Calculated properties

amorphous SiO$_2$ with 4.1×10¹⁴ OH/cm², reaction Mo(MeCp)(CO)2(NO) → Mo(MeCp)(CO)(NO)* + CO (Mo(MeCp)(CO)2(NO) = dicarbonyl(methylcyclopentadienyl)(nitrosyl)molybdenum) at a full inhibitor layer of (dimethylamino)trimethylsilane (bound by SiMe3(NMe2) + H* → SiC3H9* + C2H7N; 2.8 per nm²), 1.45 nm² supercell by r2SCAN+rVV10 (remark: one patch of a glass that a learned potential made; the slab has a lower form) => d$_{TS}$(Mo–O), reacting atoms 2.46 angstrom, d$_{TS}$(Mo–C), reacting atoms 3.19 angstrom
amorphous HfO$_2$ (6.7 OH nm⁻²) with co-adsorbed WCl$_4$ and Cl from WCl$_5$ dissociation, reaction WCl4* + H2 → WHCl3* + HCl, 1.19 nm² supercell by rev-vdW-DF2//r2SCAN+rVV10 (remark: not checked against measurements; one patch of a glass that a learned potential made) => E$_a$ from the adsorbed state 1.19 eV, E$_{TS}$ relative to the separated reactants 1.17 eV, energy change of reaction from isolated reactants to adsorbed products 0.92 eV, reaction energy including product desorption, relative to the separated reactants 1.32 eV, energy of desorption of the volatile product 0.40 eV
bare TiN(100), tricarbonyl(trimethylenemethane)ruthenium adsorbed on a full inhibitor layer of diethyl disulfide (bound by Et2S2 → 2 C2H5S*; 2.8 per nm²), less one molecule per cell,, 1.78 nm² cell by transition-state theory on r2SCAN+rVV10 (remark: not checked against measurements; with estimated vibrations) => k$_B$ T² d ln k$_{des}$/dT for molecular desorption at 250 °C 0.81 eV, log10 of the prefactor of molecular desorption in s⁻¹ at 250 °C 17.5, lg(k$_{des}$/s⁻¹), molecular desorption, T = 150 °C 7.8, lg(k$_{des}$/s⁻¹), molecular desorption, T = 250 °C 9.7, lg(k$_{des}$/s⁻¹), molecular desorption, T = 350 °C 10.9
W(110) (clean surface), reaction [C11H26NSi]* + Hf(NMe2)4 → NMe2* + [C11H26NSi]Hf(NMe2)3* (Hf(NMe2)4 = tetrakis(dimethylamido)hafnium) at a full inhibitor layer of (dimethylamino)dimethyl(octyl)silane (bound by SiMe2(nOct)(NMe2) → SiC11H26N* + CH3*; 1.3 per nm²), at a gas pressure of 10 Pa, in a 1.48 nm² simulation cell by transition-state theory on rev-vdW-DF2//r2SCAN+rVV10 (remark: not checked against measurements; from a constrained structure, not a true saddle; its electronic state is in doubt; with estimated vibrations) => log10 k$_{fwd}$ (k$_{fwd}$ in s⁻¹, adsorbed reactant) at 250 °C -17.4
bare Ru(0001), reaction HfCl4 → HfCl3* + Cl* at a full inhibitor layer of octylphosphonic acid (bound by OctPO3H2 → PC8H18O3* + ½ H2; 5.7 per nm²), 1.57 nm² cell, gas at 10 Pa by transition-state theory on optB88-vdW//r2SCAN+rVV10 (remark: not checked against measurements; from a constrained structure, not a true saddle; includes a rearrangement of the surface; with estimated vibrations) => Arrhenius E$_a$ of the reaction from the adsorbed state at 250 °C 3.89 eV, log10 k$_{fwd}$ (k$_{fwd}$ in s⁻¹, adsorbed reactant) at 250 °C -25.5, log10 of the reaction probability per impingement at T = 250 °C -38.1
Cu(111) (clean surface), reaction Ru(tmm)(CO)3 → Ru(tmm)(CO)2* + CO* (Ru(tmm)(CO)3 = tricarbonyl(trimethylenemethane)ruthenium) at a full inhibitor layer of HCOOH (bound by HCOOH → CHO2* + ½ H2; 6.7 per nm²), less one molecule per cell,, at a gas pressure of 10 Pa, in a 1.48 nm² simulation cell by transition-state theory on rev-vdW-DF2//r2SCAN+rVV10 (remark: not checked against measurements; from a constrained structure, not a true saddle; the inhibitors move aside, over an unknown barrier; the product can fall back, so it assumes a further step that takes 1 s; the top may be a constrained point on the way into the layer; with estimated vibrations) => log10(r$_{net}$ / s⁻¹) per site at 150 °C, competing reactions neglected -16.2, log10(r$_{net}$ / s⁻¹) per site at 250 °C, competing reactions neglected -15.6, log10(r$_{net}$ / s⁻¹) per site at 350 °C, competing reactions neglected -15.2
amorphous Al2O3 with 7.2 OH per nm², reaction O-H* + Ru(dmpd)2 → O-Ru(dmpd)* + Hdmpd (Ru(dmpd)2 = bis(2,4-dimethylpentadienyl)ruthenium), 2.22 nm² cell, gas at 10 Pa by transition-state theory on HSE06-D3(BJ)//r2SCAN+rVV10 (remark: r2SCAN+rVV10 missed its lab check on sticking probabilities; a lower path may exist; one patch of a glass that a learned potential made; the saddle may be that of another motion; the slab has a lower form) => Arrhenius E$_a$ of the reaction from the adsorbed state at 250 °C 1.44 eV, log10 k$_{fwd}$ (k$_{fwd}$ in s⁻¹, adsorbed reactant) at 250 °C -1.9, log k$_b$ (base 10, backward reaction, s⁻¹) at 250 °C 8.7, log10 of the reaction probability per impingement at T = 250 °C -8.5